DFT results

compound; symmetry; method; remark; result
orthorhombic AlPd2La; Pnma; DFT-r2SCAN; -; "spectral extent of optical hyperbolicity 0.00 eV; mean imaginary dielectric constant ε₂ due to interband transitions at wavelengths of 800 to 2500 nm 38"
Nb3IrN; Cmcm; DFT-r2SCAN; -; "plasma energy ħω_p 3.59 eV; rms electron group velocity at EF 3.22 ×10⁵ m/s; ρ0 × λ 13.2 ×10⁻¹⁶ Ω m²; smallest principal plasma frequency 3.19 eV; maximum plasma frequency 4.01 eV; resistivity scaling figure of merit ρλ for the best axis 11.1 ×10⁻¹⁶ Ω m²"
Mn2WGa; Fm-3m; DFT-r2SCAN; -; "reflectance dip wavelength 530 nm; reflectance at the dip 46 %"
monoclinic YbVAs2O8; C2/m; r2SCAN+U; -; "mean Yb Bader volume 13.1 Å³; mean V Bader volume 7.7 Å³; mean As Bader volume 7.7 Å³; mean O Bader volume 14.5 Å³"
rhombohedral Cu2PtMg4; R-3m; DFT-r2SCAN; -; ρλ product along the least favorable axis 14.3 ×10⁻¹⁶ Ω m²
monoclinic Ag4AsSe3; Cc; DFT-HSE06; -; calculated VBM–CBM gap 0.00 eV
monoclinic Pa2RhTl3Se6; C2/m; r2SCAN+rVV10; -; "Tl 6s electron count per atom (filled states) 1.7; mean energy of the filled thallium 6s states measured from the Fermi level -5.79 eV; Tl 6p electron count per atom (filled states) 1.1; Rh 4d electron count per atom (filled states) 8.2; mean energy of the filled rhodium 4d states measured from the Fermi level -2.62 eV; Pa 6d electron count per atom (filled states) 2.7"
Ca2Pd3Al; R-3m; DFT-r2SCAN; -; "reflectivity for light of wavelength 450 nm 44 %; reflectivity for light of wavelength 550 nm 65 %; reflectivity for light of wavelength 633 nm 69 %; reflectivity for light of wavelength 650 nm 70 %"
tetragonal Ga3AuAg4Sr2; P-4m2; DFT-r2SCAN; -; formation energy from the elements -0.31 eV/atom
monoclinic C6H10N2Na2O10S2Zn; P21/c; r2SCAN+rVV10; -; "electric field gradient Vzz at S -2.79 ×10²¹ V/m²; EFG asymmetry parameter η at the S site 0.11; absolute value of the nuclear quadrupole coupling constant of sulfur 4.68 MHz; S NQR frequency ν_NQR (highest line) 2.34 MHz"
orthorhombic Sn3RbAs3; Pnma; r2SCAN+rVV10 shifted to the HSE06 gap; -; "long-wavelength refractive index 3.51; high-frequency dielectric constant ε∞ 12.3; refractive index n (λ = 589 nm) 4.47; optical anisotropy Δn in the long-wavelength limit 0.168; Δn(589 nm) 1.278; optical absorption edge at 1 μm⁻¹ (direct transitions only) 1.27 eV"
hexagonal NiFeP; P-62m; DFT-r2SCAN; metallic, and in good metals electrons carry most of the heat; "K/μ 2.18; vl 6.18 km/s; shear wave velocity 3.30 km/s; mean acoustic wave velocity 3.69 km/s; Debye temperature θD 490 K; minimum lattice thermal conductivity 1.4 W m⁻¹ K⁻¹"